We ran r2SCAN on PbBi₂RuO₆ (Pmm2) (at 12 GPa) and found that its longest distance from Ru to its first shell of neighbours is 1.982 Å and its change in volume is -15.19 %. When Ga₃PAs₂ (I4̄m2) (on the lattice of Al3PAs2) is calculated with HSE06, the calculated smallest direct gap is 1.736 eV. We ran MACE-MPA-0 (machine-learned potential) on Ir₃Ag₃Sb₂ (P4mm) and found that its lowest optical phonon at the zone centre (negative if imaginary) is 51.14 cm⁻¹. When Ba₃Mg₂ZnB₃O₉F₃ (R3) is calculated with PBEsol+D3(BJ), the calculated band gap is 3.83 eV.